Q: What does HISS give for a near-interface Ga dangling bond backed by three As, HfO₂ on GaAs(110) (1.0 Å into the GaAs from interface 2, the lower (110) face of GaAs against HfO2, total charge 0, reaction: Ga• + HF → Ga-F + H) (remark: one path at one site in one model; the released atom ends up bonded, not free; not checked against measurements)?
A: The energy of the reaction-path starting point relative to the neutral dangling bond and HF at infinite separation is 0.24 eV, the FS energy referenced to the separated reactants, neutral dangling bond and gas-phase HF is -0.78 eV and the ΔE_rxn (separated reactants → separated products) is 0.43 eV.

Q: What does TASK on r²SCAN geometries give for heavily doped InGaZnO₄ (R3m) in which 1.4×10²¹ silicon atoms per cm³ replace 11.1% of the gallium atoms (crystal with separate Ga and Zn layers, neutral dopants in a periodic supercell, undoped r2SCAN lattice parameters, without SOC) (remark: the same calculation in HSE06 missed its lab check)?
A: The calculated doping-induced band gap change between the host-like band edges is -0.020 eV.

Task: estimate the HSE06 (partly with r²SCAN force constants) + T-matrix and Boltzmann transport result for Mg at the Zn position (MgZn) in rhombohedral ZnInGaO₄ (IGZO) [R3m] (charge-neutral defect, ordered configuration, averaged over crystal directions) (remark: the same calculation in r2SCAN missed its lab check; the real, disordered material conducts heat much less well).
Answer: defect concentration for a 10% reduction in lattice thermal conductivity at room temperature 2.2e+20 cm⁻³

Task: estimate the scalar-relativistic MP2 result for a pair of neutral Zn and Br atoms in vacuum (lowest state found, referenced to the free atoms) (remark: not checked against measurements).
Answer: interatomic potential at 0.35 Å 4623.0 eV, interatomic potential at 0.4 Å 3197.6 eV, interatomic potential at 0.45 Å 2300.7 eV, interatomic potential at 0.5 Å 1678.2 eV, interatomic potential at 0.6 Å 939.6 eV and interatomic potential at 0.7 Å 545.3 eV

Q: What does r²SCAN+rVV10 give for the reaction Ta-O + HF → Ta-F + H-O of one molecule with one Ta-O bond in amorphous-phase Ta₂O₅ (local geometry of one bond selected for a low transition state: length 2.01 Å, Ta–O–Ta angles involving it 100° and 141°, 5 O nearest neighbours at the attacked Ta, 3 Ta at the leaving O) (remark: not checked against measurements; a learned potential made the glass; the search is unsure in glasses with a metal)?
A: The ΔE(free molecule + empty glass → pre-reaction complex) is -0.70 eV.

Q: What does ωB97X-D3(BJ) give for gaseous MoCpH2 (name: (cyclopentadienyl)dihydridomolybdenum)?
A: The shortest centre–ligand Mo–C bond distance is 2.271 Å, the maximum centre-to-ligand Mo–C distance is 2.388 Å, the center–ligand internuclear distance R(Mo–H) is 1.746 Å, the ∠(Cp_cent–Mo–H) is 128 degrees and the angle subtended at Mo by two H atoms is 95 degrees.

Task: estimate the r²SCAN result for interfacial Ti in Mo(110)/bcc Ta(110) matched in a coincidence cell (substituting on the most compressed Mo site, one solute atom per 0.63 nm², matched at 9:8 surface cells, rotated by 19.5°, Ta strained by 1.1% and 1.1%) (remark: not checked against measurements; an idealized interface, with no sites tried inside the Ta; an atom of the conductor has entered the other material).
Answer: E_seg vs. substitutional solute in bulk Mo (E_seg < 0: segregation favored) 0.14 eV

Q: What does ωB97M-V//ωB97X-D3(BJ) give for the gas-phase dissociative electron attachment e⁻ + RhMe(CO)2 → RhMe(CO)⁻ + CO (remark: not checked against measurements)?
A: The thermochemical threshold at 0 K is -0.01 eV.

Task: estimate the RPBE + harmonic transition-state theory on rescaled r²SCAN geometries and vibrations result for an additional O atom in a-Ta₅₀C₂₅N₂₅ (averaged over cells, tunneling neglected) (remark: not checked against measurements; a saddle's energy may be too low, if the glass itself settled; a most stable site has a host atom moved to another place, and a lower one may have been missed; mostly host atoms move at a saddle, so the prefactor is poor; for H in metallic glasses such barriers are mostly above the measured ones; a learned potential made the glass; may be off by several orders of magnitude).
Answer: diffusion coefficient at 25 °C as log₁₀(D/(m²/s)) -44.5, diffusion coefficient at 100 °C as log₁₀(D/(m²/s)) -36.9 and diffusion coefficient at 400 °C as log₁₀(D/(m²/s)) -23.4

Q: What does r²SCAN+rVV10 give for the reaction O-H* + butanal → O-(butanal·H)* on OH-terminated amorphous SiO₂ (4.1 OH nm⁻²) (1.45 nm² supercell) (remark: one patch of a glass that a learned potential made; the slab has a lower form)?
A: The Bader net atomic charge of the reacting C at the saddle point is 0.90 e.

Task: estimate the rev-vdW-DF2 result for Ir(MeCp)(chd) adsorbed on Ir(111) precovered with 1.2 (MeCp) per nm² (1.61 nm² cell, chd: 1,3-cyclohexadiene) (remark: this method missed its lab check on clean surfaces).
Answer: ΔE_ads (negative for stable adsorption) -0.88 eV

Task: estimate the r²SCAN+rVV10//rev-vdW-DF2 result for POF₃ on Rh(111) (remark: the same calculation in rev-vdW-DF2 missed its lab check on binding energies; some starts fell apart, so it may be short-lived; the slab's lower magnetic state isn't used).
Answer: harmonic free energy of adsorption at 10 Pa and 200 °C 0.55 eV, harmonic free energy of adsorption at 10 Pa and 300 °C 0.80 eV and harmonic free energy of adsorption at 10 Pa and 400 °C 1.05 eV

Q: What does PBEsol ΔSCF on HSE06 geometries give for an N atom (bonded to 3 Ga at 1.94 to 1.98 Å and 1 Al at 1.99 Å; 2.4 Å from the defect's centre; 0.7 Å into the GaN from the interface at the N face (000-1) of GaN) at interstitial H (charge -1; 2.2 Å into the GaN from the interface at the N face (000-1) of GaN) in a stack of Al2O3 on GaN(0001) (remark: atoms' shifts narrowly missed their lab check; one small model of the interface; the glass has partly ordered)?
A: The EB(N 1s, with defect) − EB(N 1s, same atom without defect) is -0.66 eV, the N 1s binding-energy shift excluding final-state screening, vs. the same atom with no defect is -0.65 eV and the N 1s ΔBE, final-state part (with defect minus without, same atom) is -0.01 eV.

Q: What does r²SCAN+rVV10 give for a C atom (bonded to O and Ru, and to 3 W of the surface; one of 3 alike) of intact adsorbed tricarbonyl(2,3-dimethylbutadiene)ruthenium on bare W(110) (coverage 0.88 per nm²) (remark: at best metastable, as a reacted form is lower)?
A: The carbon–oxygen bond length is 1.37 Å, the carbon–ruthenium bond length is 2.01 Å, the shortest C(adsorbate)–W(surface) bond length is 2.16 Å, the largest C(adsorbate)–W(surface) bond distance is 2.30 Å and the height above the topmost non-hydrogen atom of the adsorbate-free surface is 1.4 Å.

Q: What does scalar-relativistic Hartree-Fock give for an isolated pair of neutral Mo and Os atoms (lowest electronic state found, relative to the separate atoms) (remark: not checked against measurements)?
A: The interatomic potential at 0.35 Å is 10675.0 eV, the interatomic potential at 0.4 Å is 7320.7 eV, the interatomic potential at 0.45 Å is 5106.6 eV, the interatomic potential at 0.5 Å is 3601.9 eV, the interatomic potential at 0.6 Å is 1928.5 eV and the interatomic potential at 0.7 Å is 1108.1 eV.

Q: What does CCSD(T)//ωB97X-D3(BJ) give for gaseous RhOI2 (name: diiodooxorhodium) (remark: not checked against measurements)?
A: The IE_v is 9.06 eV, the adiabatic IP (cation undergoes rearrangement) is 9.53 eV and the adiabatic electron affinity (AEA) is 3.40 eV.

Task: estimate the HSE06 result for Ag on Si's site in diamond cubic Si [Fd-3m] (charge 0, spin 1/2, about Cs symmetry, nucleus: Ag with 4 Si at 2.45 to 2.48 Å, part of the defect, 2.47 Å from the atom with the most spin) (remark: transition-metal guests' couplings missed their lab check; not the lowest state that a search found; not HSE06's ground state; may be spin-contaminated; sensitive to the k-mesh; rough, as it's sensitive to the k-mesh).
Answer: (A∥ − A_iso)/2 for ¹⁰⁷Ag 34.5 MHz

Q: What does r²SCAN give for monoclinic (P21/c) Hf0.5Zr0.5O2 with Al on 6.25% of the cation sites and compensating vacancies on 1.56% of the O sites (clamped to the polar phase's (001) plane at 0% biaxial strain, in its own lowest orientation, one quasi-random Hf15Zr15Al2O63 cell) (remark: not checked against measurements)?
A: The mean strain-clamped static permittivity, electronic plus ionic is 18.5, the static εzz at fixed strain, z along the film normal, the long axis along z and the twofold axis normal to z is 15.8, the ε∞ (mean) is 4.61, the lowest principal low-frequency permittivity at constant strain, electronic plus ionic is 15.4, the middle principal static relative permittivity at fixed strain is 19.5 and the largest principal static relative permittivity ε^S is 20.5.

Q: What does PBE0-D3(BJ) give for the gas-phase reaction Zr(nPr)(NMe2)3 → ZrH(NMe2)3 + propene?
A: The magnitude of the imaginary frequency at the transition state is 311 cm^-1, the internuclear distance of the partially broken C-H bond in the activated complex is 1.812 Å, the internuclear distance of the partially broken Zr-C bond in the activated complex is 2.572 Å and the length of the incipient Zr-H bond at the first-order saddle point is 1.912 Å.

Q: What does r²SCAN give for InAs (F-43m) with Zn on 6.25% of the In sites (1.1×10²¹ cm⁻³) (periodic array of neutral dopants, at the undoped r2SCAN+rVV10 lattice, no spin-orbit coupling) (remark: not checked against measurements)?
A: The Fermi level depth below the valence band maximum (undoped host, rigid-band approximation, same hole concentration) is 0.282 eV and the Fermi-level DOS of the undoped crystal in the rigid-band approximation (RBA) at the same hole density p is 6.3e+21 per eV per cm³.

Task: estimate the r²SCAN+rVV10 result for AlCl₃ over fluorinated rutile TiO₂(110) bearing F at 5.2 nm⁻² in terminal and 5.2 nm⁻² in bridging sites (not dissociated, surface concentration 0.87E14 cm-2) (remark: not checked against measurements; the gap nearly closes, so it's sensitive to the cell and method; depends on the slab's thickness; counts from the monomer, though the vapour can be largely dimers; the surface is metastable, as it has a lower form).
Answer: binding energy to the surface (negative if bound) -1.13 eV

Task: estimate the r²SCAN+rVV10 result for one N2 molecule in amorphous-phase AlN (static structure, most stable location in one simulation box, center-to-nearest-atom distance in undisturbed glass: 2.27 Å, shortest contact: N···Al 2.11 Å) (remark: a learned potential made the glass; for the intact gas, which may also react with the glass; the gas is partly an ion, which semilocal DFT favours).
Answer: largest harmonic wavenumber of the guest species with the host immobilized 2220 cm^-1, 2nd highest harmonic vibrational wavenumber of the guest in the rigid glass 390 cm^-1, harmonic wavenumber ν̃ of the 3rd highest guest mode in a rigid glass matrix 380 cm^-1, 4th highest harmonic frequency of the guest (host atoms fixed) 320 cm^-1, 5th highest harmonic frequency of the guest (host atoms fixed) 220 cm^-1 and 6th highest harmonic frequency of the guest (host atoms fixed) 170 cm^-1

Q: What does r²SCAN give for an O atom (bonded to 3 In and 1 Ga at 1.88 to 2.32 Å) in amorphous oxide with a metal composition of In:Ga:Zn = 2:2:1 (defect-free, melt-quenched sample 4) (remark: such values missed their lab check; a learned potential made the glass; the sign means little, as η is near 1)?
A: The ¹⁷O quadrupole coupling constant (C_Q) is 3.36 MHz and the EFG asymmetry parameter η is 0.94.

Task: estimate the r²SCAN+rVV10 result for a C atom (in C3H7O; bonded to 3 H and C; one of 2 alike) of reacted acetone (turned into C3H7O (with H from the slab, on Si)) on H-terminated Si₀.₅Ge₀.₅(100)-(2×1) (one H per dimer atom) (coverage = 0.82/nm2) (remark: one random arrangement of the alloy; other products may be lower).
Answer: carbon–hydrogen bond length 1.09 Å, internuclear distance of the carbon-carbon bond 1.51 Å and height above the topmost non-hydrogen atom of the adsorbate-free surface 2.9 Å

Task: estimate the rev-vdW-DF2 on r²SCAN+rVV10 geometries result for isolated K atom on substrate-free 1T-HfSe₂ single layer with a cross-layer Se vacancy pair on nearest-neighbour top and bottom sites (remark: not checked against measurements; the empty opening is metastable).
Answer: permeation barrier across the sheet, referenced to the landing site 2.09 eV

Task: estimate the r²SCAN result for slip by 1/6[11-2] on (111) in CdTe [F-43m] (in the glide set) (remark: not checked against measurements).
Answer: unstable stacking fault energy γ_usf with relaxation only normal to the slip plane 503 mJ/m², u_max/u_slip on the γ-line, with relaxation only perpendicular to the slip plane 0.5, maximum restoring stress, relaxation along the plane normal only 6.31 GPa and generalized stacking fault energy (GSFE) at the end of the slip path, relaxed only normal to the fault plane 10.9 mJ/m²

Task: estimate the PBE0-D3(BJ)/SMD//B3LYP-D4 result for the aqueous reaction with reactants H₂O₂ and Si(OH)(PH₂)(SiH₃)₂ and products H₂O and Si(OH)(PH₂)(SiH₃)(OSiH₃) (solutes in molecular (undissociated) form, 1 M in pure water, implicit solvation only) (remark: checked against only a few measurements).
Answer: Gibbs free energy of reaction at 25 °C -497.8 kJ mol⁻¹

Task: estimate the r²SCAN + Boltzmann transport with a constant mean free path result for theta-tantalum mononitride (r²SCAN geometry) (remark: not checked against measurements; its Fermi surface is small, so slight doping could change this greatly).
Answer: Δρ⊥/ρ0 (orbital, averaged over three axes, Bλ = 100 T·nm) 2.1 %, Δρ⊥/ρ0 (orbital, averaged over three axes, Bλ = 1000 T·nm) 140 %, ordinary (orbital) longitudinal magnetoresistance averaged over three axes at a field–mean-free-path product of 100 T nm 0.030 % and ordinary (orbital) longitudinal magnetoresistance averaged over three axes at a field–mean-free-path product of 1000 T nm 0.60 %

Q: What does ωB97M-V/SMD//B3LYP-D4 give for the third intermediate in the aqueous cleavage of the Si-O bond of Si(OH)2F-OSi(OH)3 (a cluster model of SiO2) by water (helped by H2PO4⁻) (3 further explicit waters, etchant at 1 mol/L, associative path; at this point: adduct)?
A: The WBI of the Si–O bond to the leaving group is 0.35, the net atomic charge of the silicon centre from intrinsic atomic orbitals is 1.93 e and the IAO partial charge of the leaving oxygen atom is -0.86 e.

Q: What does r²SCAN+rVV10//rev-vdW-DF2 give for Nb(CH₃)* + H* → Nb* + CH₄* on the silicon-terminated (101̄2) surface of NbSi₂ (remark: the same calculation in rev-vdW-DF2 missed its lab check; the surface itself rearranges; the saddle is only one stage's, and another may be higher; DFT didn't follow the whole path)?
A: The activation barrier with respect to the separately adsorbed reactants is 0.97 eV.

Q: What does r²SCAN+rVV10 give for one Ca atom on suspended single-layer 1H-MoS₂ with a pair of neighbouring V_S in the upper face (as adsorbed, incident from above) (remark: this method missed its lab check)?
A: The vertical displacement from the sheet midplane, upward positive is 2.56 Å.

Q: What does r²SCAN give for substitutional As on Si sites at the (114)[11̄0] symmetric tilt grain boundary of C11b-WSi₂ (on a Si site at a distance of 1.9 Å from the grain boundary plane, 1 solute atom per 0.82 nm² of boundary) (remark: not checked against measurements)?
A: The solute binding energy relative to a substitutional site in bulk WSi₂, negative if bound is -0.68 eV.